DFT results

Q: What does r2SCAN+SOC give for In substituting for Zn (site 1 of 6) in Mg2Zn6S7Se in Cm (1 in 12)?
A: The energy of substitution is 1.8 eV.

Task: estimate the HSEsol result for the (100) surface of Cs2CuAuCl2Br4 in #139 (7.5 Å film).
Answer: calculated minimum vertical band gap 2.045 eV

Q: What does DFT-HSE06 give for the (100) surface of AgCd2GaS4 in #121 (8.6 Å film)?
A: The ⟨dNN⟩ is 2.340 Å, the z_max − z_min of the slab's atomic positions is 8.910 Å and the closest atom–atom distance is 2.214 Å.

Task: estimate the HISS result for a two-dimensional structure of TiF (titanium monofluoride) in #166 (2 layers).
Answer: electronic DOS in a window of about ±0.2 eV centered on the Fermi energy 0.242 states/eV per atom